| Compound | Space group | Functional | Result |
|---|---|---|---|
| RhNiLiO4 | #74 | r2SCAN+U | nearest neighbours (Ni–O) 1.94 Å; nearest neighbours (Li–O) 1.95 Å; nearest neighbours (Rh–O) 1.98 Å |
| Y2Pt2Al | Immm | DFT (r2SCAN) | nearest neighbours (Pt–Al) 2.58 Å; nearest neighbours (Y–Pt) 2.98 Å |
| RbRuIrAs2 | I-4m2 | DFT (r2SCAN) | nearest neighbours (Ir–As) 2.43 Å; nearest neighbours (Ru–As) 2.43 Å; nearest neighbours (Rb–As) 3.59 Å |
| MnPF | #2 | DFT (r2SCAN) | nearest neighbours (Mn–F) 2.12 Å; nearest neighbours (P–P) 2.18 Å |
| SnPd4BaAs2 | #123 | DFT (r2SCAN) | nearest neighbours (Pd–As) 2.55 Å; nearest neighbours (Pd–Sn) 2.68 Å; nearest neighbours (Ba–As) 3.44 Å |
| MgCaSrAsP | #36 | r2SCAN+rVV10 | nearest neighbours (Mg–As) 2.60 Å; nearest neighbours (Mg–P) 2.64 Å; nearest neighbours (Ca–As) 2.93 Å; nearest neighbours (Sr–As) 3.14 Å |
| Ag2TeSeS2 | Cmc21 | r2SCAN+rVV10 | nearest neighbours (Te–S) 2.39 Å; nearest neighbours (Ag–S) 2.52 Å; nearest neighbours (Te–Se) 2.54 Å |
| CuPtZr4 | #123 | DFT (r2SCAN) | nearest neighbours (Zr–Cu) 2.88 Å; nearest neighbours (Zr–Pt) 2.88 Å |
| Mn6FeZnN2 | P4/mmm | DFT (r2SCAN) | nearest neighbours (Fe–N) 1.92 Å; nearest neighbours (Mn–N) 1.96 Å; nearest neighbours (Mn–Mn) 2.73 Å; nearest neighbours (Mn–Zn) 2.80 Å |
| PbAg3Cl2F6 | #12 | DFT (r2SCAN) | nearest neighbours (Pb–F) 2.08 Å; nearest neighbours (Ag–F) 2.42 Å; nearest neighbours (Ag–Cl) 2.48 Å |
| C8H14CaN4O8S2 | #2 | r2SCAN+rVV10 | nearest neighbours (O–H) 0.97 Å; nearest neighbours (N–H) 1.02 Å; nearest neighbours (C–H) 1.08 Å; nearest neighbours (C–O) 1.25 Å; nearest neighbours (C–N) 1.34 Å; nearest neighbours (C–S) 1.69 Å |
| Ta3W3B4 | Amm2 | DFT (r2SCAN) | nearest neighbours (B–B) 1.91 Å; nearest neighbours (W–B) 2.40 Å; nearest neighbours (Ta–B) 2.42 Å |